Calculated properties

According to RPBE + harmonic transition-state theory on rescaled r²SCAN geometries and vibrations, I migration by the interstitial mechanism in IrAl in Pm-3m (remark: not checked against measurements; the real crystal is probably full of vacancies, unlike this ideal one; the small cell strains the interstitial, raising its energy; the small cell strains the saddle, raising its energy; most of the impurity would be trapped at vacancies, so a measured diffusivity would be lower) has a log10 diffusivity (m²/s, T = 100 °C) of -22.0, a log10 diffusivity (m²/s, T = 400 °C) of -15.3, a log10 diffusivity (m²/s, T = 800 °C) of -12.1, an activation energy for diffusion from the Arrhenius slope at 400 °C of 1.12 eV and a base-10 logarithm of the Arrhenius prefactor for diffusion in m²/s at 400 °C of -6.9.
According to HSE06 on r²SCAN geometries, a Zn atom (neighbours O at 1.83 and 1.87 Å; nearest metal Ga at 2.62 Å; 2.04 Å from the defect) at an O vacancy holding one H (charge 0; as H on metal; the missing O was bonded to 2 Ga and 2 Zn; nearest metals Zn at 2.0 Å, Zn at 2.1 Å, Ga at 2.1 Å, Ga at 2.3 Å and Zn at 3.1 Å) in amorphous In-Ga-Zn-O (In:Ga:Zn = 1:3:6) (remark: not checked against measurements; a learned potential made the glass; the isotropic part lacks core polarization; this form is never the stable one in HSE06) has a ⁶⁷Zn isotropic hf coupling of 176 MHz, a ⁶⁷Zn hyperfine tensor eigenvalue closest to zero of 160 MHz, a principal ⁶⁷Zn HFCC (middle in magnitude) of 168 MHz and a zinc-67 principal hyperfine parameter A of largest magnitude of 200 MHz.
At the PBEsol ΔSCF on r²SCAN+rVV10 geometries level, an I atom (in I3Si; bonded to Si; one of 3 alike) of reacted SiI4 (split into I3Si (on O) and I (on Hf)) on amorphous HfO2 surface at a coverage of 6.7 OH per nm² (θ = 0.84 nm⁻²) (remark: not checked against measurements; one small patch, and a learned potential made the glass; other products may be lower) shows an I 3d5/2 XPS chemical shift referenced to the I atom bonded to Si in the free SiI4 molecule of -1.79 eV.
According to r²SCAN+rVV10, the band of the bend of OH bonded to Si (mixed with the Si-O stretch of OH bonded to Si; motion of the slab's own bonds; the higher in wavenumber of 2 such; 2 modes per cell) at the reacting site after the step O-SiMe3* + MoO2Cl2 → O-MoO2Cl* + SiMe3Cl (earlier: SiMe3(NMe2) binds at O-H and loses NMe2 as HNMe2) on α-cristobalite SiO2(101) slab bearing 4.9 single silanols (≡Si-OH) per square nanometer of surface (simulation cell of 1.6 nm²) (remark: such values missed their lab check in r2SCAN+rVV10; the product may have lower forms) has a lowest harmonic frequency in the band of 984 cm⁻¹, a harmonic vibrational frequency of the band's highest mode of 998 cm⁻¹, a harmonic infrared absorption frequency for surface-normal polarisation of 994 cm⁻¹ and a ν̃_harm for in-plane polarised light of 985 cm⁻¹.
At the r²SCAN+rVV10 level, one HF molecule in amorphous Si44O66 (SiOₓ, x = 1.5) (at one cell's bottleneck, in a ring of 7 Si and 5 O atoms, centred 2.16 Å from the nearest atom of the undisturbed glass, closest contact H to O 1.61 Å) (remark: not checked against measurements; the glass is a bond-switching model) shows a permeation barrier (highest point on the lowest-barrier path through the glass, relative to the free gas) of 0.00 eV, an activation energy for diffusion, from the most stable site to the top of the easiest path through the glass of 0.59 eV and a ΔZPE (permeation barrier) of 0.08 eV.
According to PBE0-D3(BJ)/SMD//B3LYP-D4 with no outer waters and a literature proton hydration energy, the reaction [Cd(HSO4)(H2O)5]⁺(aq) ⇌ [Cd(SO4)(H2O)5](aq) + H⁺(aq) (ligand, in any protonation state: sulfate) (remark: the same calculation in ωB97M-V/SMD missed its lab check; the method's mean absolute error on like measurements is 4.1 log units) has a −log Ka at 25 °C of -0.3.
At the harmonic transition-state theory on RPBE//rev-vdW-DF2 level, the reaction ScHCp2* → ScCp2* + H* on Al/Sc-terminated Al3Sc(111) (remark: an adsorbate's ring lies on the surface, and has nearly left its metal) shows a log10(kf/s⁻¹) at 200 °C of 12.8, a log10(kf/s⁻¹) at 300 °C of 12.9 and a log10(kf/s⁻¹) at 400 °C of 12.9.
According to DD-r²SCAN, the V_C-H_i associate in 4H-CSi (C(k) site, total magnetization 1 μ_B (q = 0) and 0 μ_B (q = -1)) has an ε(−/0) − Ev of 2.82 eV and an Ec − ε(−/0) of 0.68 eV.
At the B3LYP-D4/C-PCM level, the aqueous cleavage of the Si-Ge bond of Si(GeH3)(OH)2-GeH3 (a cluster model of SiGe) by OH⁻ (4 further explicit waters, etchant at 1 mol/L, associative path) (remark: this method missed its lab check; ωB97M-V's barriers for Ge and SiGe are far above those from measured etch rates) shows a Gibbs free energy increase at 25 °C between the two points that define the ωB97M-V barrier of 70.4 kJ/mol.
At the LC-ωPBE-D3(BJ)/SMD//B3LYP-D4 level, the wet hydrolysis step breaking the Si–C bond of SiF3–CH2NH2, a low-k film cluster model with or without prior plasma exposure (associative reaction in pure water with 3 more waters included explicitly) (remark: this method missed its lab check) shows a ΔG‡(25 °C, largest rise from reactants or any earlier minimum) of 137.7 kJ/mol and a log10 of the pseudo-first-order Eyring rate constant per bond in s⁻¹ at 25 °C in pure water of -11.3.
According to r²SCAN on HSE06 geometries, the C_N-S_N associate in 2H-AlN (charge +1, spin 1/2, about Cs symmetry, nucleus: Al with 2 N at 1.84 Å, 1 C at 1.94 Å and 1 S at 2.30 Å, 1.94 Å from the atom with the most spin) has an aluminum-27 nuclear quadrupole coupling eQV_zz/h of 18.2 MHz and a ∫(ρ↑ − ρ↓) dV over the atom's Voronoi cell of 0.035 electrons.
At the r²SCAN+rVV10 on r²SCAN geometries level, amorphous ZrO2 with one added Sn atom (midgap Fermi level) (remark: not checked against measurements; a learned potential made the glass) shows an equilibrium charge state of 4 e.
According to PBE0-D3(BJ) on r²SCAN+rVV10 geometries, the reaction Zn-O + H2 → Zn-H + H-O of one molecule with one Zn-O bond in amorphous-phase Zn2SiO4 (one scissile bond of 3.36 Å picked for a low-energy TS, attacked Zn centre bearing 3 O, departing O bearing 1 Si and 2 Zn at 65°, 113° and 139° to the scissile bond) (remark: a learned potential made the glass) has a theoretical band gap at Γ of the host cell before the molecule is added of 4.80 eV and a theoretical Eg (supercell, Γ, pre-reaction complex) of 4.88 eV.
According to DD-PBE0, fluorine substituting for oxygen in amorphous indium gallium oxide with In:Ga = 2:1 (nearest neighbors of the original O atom: Ga (1.85 Å), In (2.17 Å), In (2.18 Å), Ga (2.23 Å)) (remark: a learned potential made the glass; not checked against measurements; one site in one model) has a Fermi level, counted upwards from the conduction band minimum, at which the ion takes two electrons and parts into a neutral O vacancy and a distant ion (charge +1) of 0.47 eV.
According to RPBE//rev-vdW-DF2, the reaction SiH3F* → SiH2F* + H* on Si-terminated ZrSi2(021) (axes c < a < b) (remark: the barrier may be too low, as DFT didn't follow the whole path) has an activation energy from the adsorbed reactant of 0.28 eV and a TS energy vs. gas-phase reactant of 0.28 eV.
At the RPBE//rev-vdW-DF2 level, ring-closed CH(SiH)CHCHCHCH adsorbed on the silicon-terminated (110) face of Mo5Si3 (remark: the same calculation in rev-vdW-DF2 missed its lab check) shows a formation energy relative to SiH4(g), CH4(g) and H2(g) of 6.12 eV.
According to HSEsol, the Ge_Ga-Mg_Ga associate in β-Ga2O3 (lowest-energy structure taken separately for each charge) (remark: not checked against measurements) has a defect relaxation volume for q = 0 of 1.7 Å³, a dE_f/dε for biaxial strain in the (001) plane, tension positive, q = 0 of -34 meV/% and a formation energy change per unit tensile strain under [100] uniaxial stress, defect charge 0 of -17 meV/%.
At the PBEsol ΔSCF on r²SCAN+rVV10 geometries level, a surface Rh atom (bonded to 9 Rh, and to C of the adsorbate; 0.1 Å above the adsorbate-free surface's top heavy atom; one of 6 alike) beside the adsorbed product of the step Co(C5H5)(CO)* → Co(C5H5)* + CO* (earlier: CoCp(CO)2 dissociates at its bond to CO) on adsorbate-free Rh (111) facet (θ = 1.01 nm⁻²) (remark: its lab check passed, but had no case like this; may be in another magnetic state; the product may have lower forms) shows a BE(Rh 3d5/2) relative to the Fermi edge with single-line experimental calibration of 306.89 eV and a ΔBE(Rh 3d5/2) vs. the substrate peak of -0.32 eV.
At the optB88-vdW//rev-vdW-DF2 level, the splitting of H2* into 2 H* on RhAl(110) terminated by both Al and Rh, with CH3 precoverage of 8.9 per nm² (A = 1.01 nm²) (remark: not checked against measurements) shows a reaction energy at infinite separation of the adsorbed species of -0.02 eV.
At the PBEsol on HSE06 geometries level, Fe_i in zincblende AsGa (charge +2, spin 2, about C3v symmetry, nucleus: Ga with 4 As at 2.43 to 2.55 Å, 5.02 Å from the atom with the most spin, mean of 3 alike) shows a ∫(ρ↑ − ρ↓) dV over the atom's Voronoi cell of 0.021 electrons.
At the LAK + Landauer transport level, grain-boundary Zn in fcc Cu (Σ13 symmetric tilt, plane (431), axis [-111]) (occupying Cu lattice sites, 3.07 solutes per nm²) (remark: the same calculation in r2SCAN missed its lab check on pure metals' clean boundaries; may not be converged) shows a ΔRA relative to the clean boundary of -0.011 fΩ m², a specific resistance of 0.136 fΩ m², an average electron reflection coefficient of 13.5 % and a specific Landauer conductance (per unit area) of 0.9983 ×10¹⁵ S/m².
At the rev-vdW-DF2 level, the reaction of adsorbed MoOCl3 with adsorbed Zn to give adsorbed MoOCl2 and adsorbed ZnCl on Mo(110) pre-covered with 14.3 Zn atoms per nm² (A = 1.12 nm²) (remark: this method missed its lab check on clean surfaces' barriers; the clean surface's value is doubtful; the top lies below the separated reactants or products) shows a change in transition-state energy from the clean surface, with both energies relative to the gas of 3.60 eV.
According to B3LYP-D4/C-PCM, the first intermediate in the aqueous cleavage of the Si-N bond of Si(OH)3-NHSi(CH3)3 (a cluster model of SiCN) by water (helped by H3PO4) (3 further explicit waters, etchant at 1 mol/L, associative path; at this point: adduct) has an internuclear distance of the scissile Si–N bond to the leaving group of 1.924 Å.
At the r²SCAN+rVV10 level, a freestanding (001)-oriented monoclinic Hf0.5Zr0.5O2 (P21/c) thin film with a thickness of 6 cation layers (Hf and Zr in alternate planes, 2×1 cell, bare, doped with 1 La for Hf and 1 F for O per 53 Å² cell, dopants in the second cation layer at the face with the lower vacuum level before doping) (remark: this method missed its lab check) shows a segregation energy E_seg relative to the centre of the film (negative if favourable) of -0.277 eV per La.
At the DFT (r2SCAN) level, amorphous ZrSiO4 with one added Mg atom (q = +2, ensemble mean over amorphous models, lowest-energy site in each) (remark: this method missed its lab check; a learned potential made the glass) shows a shortest Mg–X distance (X = any atom) of 1.94 Å.
According to harmonic transition-state theory on rev-vdW-DF2, the reaction SiI2CH3* → CH3* + SiI2* on Si/Ti-terminated C54-TiSi2(131) (axes a < b < c) (remark: this method missed its lab check on barriers; only an estimate, as no saddle converged) has a log10(kf/s⁻¹) at 200 °C of -1.5, a log10(kf/s⁻¹) at 300 °C of 1.1, a log10(kf/s⁻¹) at 400 °C of 2.9 and a log10 of the reverse rate coefficient in s⁻¹ per surface site at 300 °C, for unit coverages of the reacting species of 8.0.
According to G0W0@ωB97X-D3(BJ)//ωB97X-D3(BJ), gaseous NiF(acac) (name: (acetylacetonato)fluoronickel) (remark: not checked against measurements) has a binding energy of occupied level 19, counted from the highest, with levels of like energy grouped of 13.9 eV, a binding energy of occupied level 20, counted from the highest, with levels of like energy grouped of 13.9 eV, a binding energy of occupied level 21, counted from the highest, with levels of like energy grouped of 14.2 eV, a binding energy of occupied level 22, counted from the highest, with levels of like energy grouped of 14.4 eV, a binding energy of occupied level 23, counted from the highest, with levels of like energy grouped of 14.6 eV and a binding energy of occupied level 24, counted from the highest, with levels of like energy grouped of 14.7 eV.
At the DFT-LDA level, a parallel bilayer of GaS sliding from AbbA BccB to AbbA CaaC stacking (at +4% biaxial strain, sites lettered from the bottom, anions in capitals) (remark: the same calculation in r2SCAN+rVV10 missed its lab check) shows a shear domain wall thickness in the FK model of 3.66 nm.
According to DFT (r2SCAN), an extra Ge atom in hydrogenated amorphous carbon (a-C:H) with 36% H (charge 0, mean over cells) (remark: the glass is a bond-switching model; an electronic state is unsure) has a Ge Bader charge, transition-state configuration of migration of 0.51 e, a total magnetic moment at the transition state of migration of 0.0 Bohr magnetons, a distance from Ge to its nearest atom at the transition state of migration of 1.86 Å and a strain energy of the glass at the transition state of migration of 2.38 eV.
At the hybrid DFT (HSE06) level, an interstitial H atom near the interface of HfO2 with GaAs(110) (6.2 Å into the GaAs from interface 2, the lower (110) face of GaAs against HfO2, bonded to 1 As + 1 Ga at charge +1, bonded to 1 Ga at charge -1) (remark: one site in one model; its depth differs with its charge; this method missed its lab check; includes rebonding) shows a ΔQ (+1/-1) of 10.4 amu^½ Å.
According to RPBE//rev-vdW-DF2, the reaction Hf(N(CH3)2)3(Cp)* + H* → Hf(N(CH3)2)2(Cp)* + HN(CH3)2* on Hf/N-terminated HfN(100) (remark: a lower path, on which other bonds change too, may exist; only an estimate, as no saddle converged) has an activation barrier with respect to the separately adsorbed reactants of 1.98 eV.
At the r²SCAN molecular dynamics level, the recoil ejection of Br from the surface of initially bare amorphous InGaZnO4, then with 0.9 HBr per nm² added (topmost Br, bonded to 2 Zn atoms of the slab, initial velocity along the outward normal, 1.16 nm² supercell, T = 0 K) (remark: not checked against measurements; a learned potential made the glass) shows an estimated outward translational energy of the desorbed Br atom after a recoil of 6.345 eV of 1.99 eV.